Calculated properties

formula & symmetry & system & theory & remark & result \\
\hline
1T-PdSe₂ & - & uniaxial [1-100] strain of -1% & LDA & - & density of states N(E) averaged over approximately E_F ± 0.2 eV 0.404 states/eV per atom; average Fermi velocity 5.816 10⁵ m/s; energy relative to the unstrained structure 0.568 meV per atom; uniaxial stress (tension positive) -0.987 GPa \\
hafnium tantalum germanide HfTaGe & P4/nmm & at p = 5 GPa & M11-L & - & density of states N(E) averaged over approximately E_F ± 0.2 eV 0.344 states/eV per atom \\
intermetallic YTiZrIr₂ & I-4m2 & - & HSE03 & - & density of states N(E) averaged over approximately E_F ± 0.2 eV 0.773 states/eV per atom \\
ZrPdAuIn & F-43m & -1% biaxial strain in the (111) plane & r2SCAN & - & density of states N(E) averaged over approximately E_F ± 0.2 eV 0.416 states/eV per atom; average Fermi velocity 6.156 10⁵ m/s; energy relative to the unstrained structure 2.999 meV per atom; mean biaxial stress (tension positive) -2.551 GPa \\
intermetallic Pb₃CdBi & P2₁/m & - & r2SCAN & - & density of states N(E) averaged over approximately E_F ± 0.2 eV 0.432 states/eV per atom \\
intermetallic NiCuAl₂ & Cmme & - & N12 & - & density of states N(E) averaged over approximately E_F ± 0.2 eV 0.326 states/eV per atom \\
Hf4Mn & I4/m & - & WC & - & density of states N(E) averaged over approximately E_F ± 0.2 eV 0.964 states/eV per atom \\
Co2AlSn2 & P-3m1 & +2% biaxial strain in the (10-10) plane & BLYP & - & density of states N(E) averaged over approximately E_F ± 0.2 eV 0.502 states/eV per atom; energy relative to the unstrained structure 5.720 meV per atom; mean biaxial stress (tension positive) 2.652 GPa \\
titanium ruthenium germanide Ti₂RuGe₂ & P4/mbm & - & LDA (VWN) & - & density of states N(E) averaged over approximately E_F ± 0.2 eV 0.625 states/eV per atom \\
β-USi₂ & P6/mmm & +3% equibiaxial strain in (10-10) & MS-B86bl & - & density of states N(E) averaged over approximately E_F ± 0.2 eV 1.615 states/eV per atom; average Fermi velocity 1.843 10⁵ m/s; spin polarization near E_F 49.45 %; highest spin moment of any atom 1.673 μB; energy relative to the unstrained structure 15.11 meV per atom; mean biaxial stress (tension positive) 4.652 GPa \\
Ag₃AsSe₄ & P-43m & - & HSE06 & doubtful & density of states N(E) averaged over approximately E_F ± 0.2 eV 0.098 states/eV per atom \\
intermetallic Pd₄AuCuSn₄ & Pm & uniaxial [010] strain of +2.4% & r²SCAN+SOC & - & density of states N(E) averaged over approximately E_F ± 0.2 eV 0.328 states/eV per atom \\
intermetallic UPtGa₅ & P4/mmm & - & LDA & - & density of states N(E) averaged over approximately E_F ± 0.2 eV 0.899 states/eV per atom; spin polarization near E_F 44.60 % \\
zirconium cobalt nickel silicide Zr₂CoNiSi₂ & R-3m & - & r²SCAN+rVV10 & - & density of states N(E) averaged over approximately E_F ± 0.2 eV 0.712 states/eV per atom \\
URuSn5 & P4/mmm & - & GAM & - & density of states N(E) averaged over approximately E_F ± 0.2 eV 1.598 states/eV per atom; highest spin moment of any atom 0.076 μB \\
BaLaMn2S5 & P4/mmm & at 8 GPa & PBEsol+SOC & - & density of states N(E) averaged over approximately E_F ± 0.2 eV 0.363 states/eV per atom; highest spin moment of any atom 2.872 μB; highest atom-resolved orbital moment m_L in absolute value 0.011 μB \\
Cu3Ag & Pm-3m & on the lattice of Pt3Ag & PBEsol & - & density of states N(E) averaged over approximately E_F ± 0.2 eV 0.370 states/eV per atom; average Fermi velocity 8.921 10⁵ m/s \\
MoSe2 & P-3m1 & - & rev-vdW-DF2 & - & density of states N(E) averaged over approximately E_F ± 0.2 eV 0.406 states/eV per atom; average Fermi velocity 3.691 10⁵ m/s \\
tantalum cobalt nickel silicide Ta₂Co₃NiSi₄ & P-4m2 & - & PBEsol+SOC & doubtful & density of states N(E) averaged over approximately E_F ± 0.2 eV 0.517 states/eV per atom \\
PdCo2Pt5Ni2 & P2/m & +2% uniaxial strain along [100], other dimensions held & r2SCAN & - & density of states N(E) averaged over approximately E_F ± 0.2 eV 0.832 states/eV per atom; spin polarization near E_F -50.64 %; highest spin moment of any atom 2.241 μB; energy relative to the unstrained structure 5.770 meV per atom; uniaxial stress (tension positive) 6.589 GPa \\
scandium hafnium nitride Sc₃HfN₄ & Cmmm & uniaxial [001] strain of -3% & HSE06 & - & density of states N(E) averaged over approximately E_F ± 0.2 eV 0.111 states/eV per atom \\
intermetallic TaCo₃Al₂ & P4/mmm & - & PBEsol & - & density of states N(E) averaged over approximately E_F ± 0.2 eV 0.515 states/eV per atom; polycrystalline shear modulus in the Voigt-Reuss-Hill approximation 113.7 GPa; Young's modulus (Voigt–Reuss–Hill average) 289.1 GPa; C11 345.8 GPa; C12 139.1 GPa; C13 147.7 GPa \\
zirconium tungsten ruthenium silicide Zr₂WRu₃Si₃ & Amm2 & +3% biaxial strain parallel to (001), zero out-of-plane strain & r2SCAN & - & density of states N(E) averaged over approximately E_F ± 0.2 eV 0.596 states/eV per atom; energy relative to the unstrained structure 39.94 meV per atom; mean biaxial stress (tension positive) 13.12 GPa \\
ruthenium germanide RuGe & Pnma & - & r2SCAN & - & density of states N(E) averaged over approximately E_F ± 0.2 eV 0.774 states/eV per atom; energy relative to the P213 phase 47.03 meV per atom \\